DFT results

With HSE06 on r2SCAN geometries, we obtain for an O atom (bonded to 2 In and 2 Zn; 3.42 Å from the defect) at an O vacancy holding two H (charge 0; as two H on metals; the missing O was bonded to 3 In and 1 Ga; nearest metals Ga at 1.9 Å, In at 2.3 Å, In at 2.4 Å, In at 2.8 Å and In at 3.6 Å) in low-density amorphous InGaZnO4 (5.53 g/cm³) (remark: such values missed their lab check; a learned potential made the glass; includes a lasting rearrangement of the glass) a nuclear quadrupole coupling constant C_Q of ¹⁷O of 2.78 MHz.